Calculated properties

Crystal	Symmetry	Case	Method	Ionization energy [eV]
TiHf₃S₄Se₄	Cm, #8	nanosheet, 2 layers	DFT (LDA)	5.83
strontium diphosphate (Sr₂P₂O₇)	C2/m, #12	(110) slab, 17.0 Å film	r2SCAN+D3(BJ)-ATM	5.68